Computed values

PBE run on beta-Si3N4 in P63/m, Ge substituting for Si, 1 in 12 finished: lattice constant a = 7.695 Å, lattice constant c = 2.940 Å, mean distance from the doped site to its 4 nearest neighbours = 1.836 Å, change in volume per atom = 1.494 %
PBEsol run on GeO8Si3 in No. 71, Si-site Ag (AgSi) (site 1 of 2), 1 in 9 finished: lattice constant a = 5.537 Å, lattice constant b = 6.080 Å, lattice constant c = 6.072 Å, mean distance from the doped site to its 6 nearest neighbours = 1.987 Å, change in volume per atom = 3.914 %